a shorted capacitor of polar (Pca21) Hf0.5Zr0.5O2 (001) between O-ended RuO2(100) electrodes (8 cation planes thick, ordered alloy, rutile RuO2 strained to fit the film, abrupt single-domain model, polarization counted from cubic fluorite, with 1/2 N added for each outermost cation at its top interface, polarized away from the top interface, at the interface that the polarization points away from) was studied in r2SCAN+rVV10 (remark: not checked against measurements; the film reconstructed here), where its areal density of contacts from the film's Hf to the electrode's O equals 5.0 per nm², its shortest length of contacts from the film's Hf to the electrode's O equals 2.19 Å, its mean length of contacts from the film's Hf to the electrode's O equals 2.39 Å, its areal density of contacts from the film's Zr to the electrode's Ru equals 6.3 per nm², its shortest length of contacts from the film's Zr to the electrode's Ru equals 3.06 Å and its mean length of contacts from the film's Zr to the electrode's Ru equals 3.35 Å.